r2SCAN+rVV10 predicts that SrBe3O4 (P-62c) has a theoretical lowest direct bandgap of 4.53 eV. GGA-PBEsol gives W2CuAl5 (P-4m2) a ρ_calc of 8.20 g/cm3, a formation energy with respect to competing phases of 10 meV per atom and a total density of states (TDOS) at EF of 0.10 per eV per atom. r2SCAN+rVV10 predicts that the (100) surface plane of Er4Sb3Se (I4/mmm, #139) has a surface formation energy of 0.7 J/m^2. r²SCAN predicts that GdGa4 (Imma, #74) has an incompressibility of 74 GPa. r²SCAN gives CaAg2O4 (I41/a, #88) an incompressibility of 111 GPa. HSE gives GaAlTe2 (P-6m2) an enthalpy of formation of -0.5 eV atom⁻¹. r²SCAN predicts that the (11-1) surface plane of SrCa3Ni4(SO4)8 (C2, #5) has a surface formation energy of 0.6 J/m^2. r²SCAN gives Ti2VPd (P42/mmc) a V/N of 15 Å³/atom. r2SCAN+rVV10 predicts that La3Au3Sb4 (I-43d, #220) has a magnetic moment per atom of 0.0 μB/atom. PBE0 gives Ba7YbO2(O2)7 (Cm, #8) a theoretical Eg of 4.1 eV. GGA-PBEsol gives Y2BiO2 (I4/mmm) a magnetic moment per atom of 0.0 μB/atom. r²SCAN gives Zn17CrW18N36 (C2/m, #12) an incompressibility of 286 GPa. r²SCAN predicts that MgCoNi (Imma, #74) has a mean formation energy of a set of vacancies of 1.73 eV. r2SCAN+rVV10 predicts that Th2AlC2 (I4/mmm, #139) has a shear modulus G of 87 GPa and a modulus of elasticity in tension of 212 GPa. r²SCAN predicts that Mn3Pd7 (Cmmm, #65) has a Wulff-averaged surface energy of 1.60 J/m^2, an ECS flatness of 1.01, an elongation of the crystal's equilibrium form of 1.011, a Wulff shape sphericity Ψ of 0.93 and a formation energy ΔEf for a 5 nm crystallite of -0.216 eV atom⁻¹. r2SCAN+U gives Pb2HfTiO6 (I4mm, #107) a ρ_calc of 9.15 g/cm3 and a formation energy with respect to competing phases of 24 meV per atom.